triclinic AlCaCl₅FIn (P1, No. 1) by DFT (r2SCAN) => mean electronic relative permittivity 2.996, long-wavelength refractive index (mean over directions) 1.731
trigonal AlAsIn₂P₂ (P3m1, No. 156) by DFT (PBEsol) (remark: doubtful) => mean electronic relative permittivity 10.87, mean lattice thermal conductivity at 300 K 31.27 W/(m K), lattice thermal conductivity across the c axis at 300 K 33.89 W/(m K), lattice thermal conductivity along the c axis at 300 K 26.01 W/(m K), mean lattice thermal conductivity at 300 K with a single isotope of each element 31.37 W/(m K), long-wavelength refractive index (mean over directions) 3.297
monoclinic barium silver bismuth selenide Ba₂Ag₅BiSe₆ (C2/m, No. 12) by DFT (PBEsol) (remark: doubtful) => mean electronic relative permittivity 11.03, long-wavelength refractive index (mean over directions) 3.321
trigonal strontium lead tungsten oxide SrPbWO₆ (P312, No. 149) by DFT (r2SCAN) => mean electronic relative permittivity 4.653, long-wavelength refractive index (mean over directions) 2.157
CuAlBr4 (I-4) by r2SCAN+D4 => mean electronic relative permittivity 3.425, long-wavelength refractive index (mean over directions) 1.851, birefringence (extraordinary less ordinary index) 0.044
monoclinic BiIMgS₂ (C2/m, No. 12) by DFT (r2SCAN) (remark: doubtful: differences from other cells or methods may come from unequal k-meshes, smearings or other settings) => mean electronic relative permittivity 6.952
monoclinic CsH₆K₂N₃ (Cm, No. 8) by DFT (PBEsol) => mean electronic relative permittivity 2.836, long-wavelength refractive index (mean over directions) 1.684
tetragonal lithium cadmium aluminum selenide LiCd₂AlSe₄ (I4̄, No. 82) by r2SCAN+D4 => mean electronic relative permittivity 5.421, long-wavelength refractive index (mean over directions) 2.328, birefringence (extraordinary less ordinary index) -0.035
cubic strontium zirconium palladium oxide Sr₂ZrPdO₆ (Fm3̄m, No. 225) by DFT-LDA => mean electronic relative permittivity 6.142, long-wavelength refractive index (mean over directions) 2.478, birefringence (extraordinary less ordinary index) 0.000
Ga4SiO8 (C2/m), +4.5% biaxial strain in the (001) plane by r2SCAN+D4 => mean electronic relative permittivity 3.600, long-wavelength refractive index (mean over directions) 1.897
orthorhombic CdMg₂SSe₃Zn (Amm2, No. 38) by DFT (PBEsol) => mean electronic relative permittivity 5.736, long-wavelength refractive index (mean over directions) 2.395
orthorhombic ordered Mg₀.₅Hg₀.₅S (Pmc2₁, No. 26) by SOGGA11 => mean electronic relative permittivity 5.189, long-wavelength refractive index (mean over directions) 2.278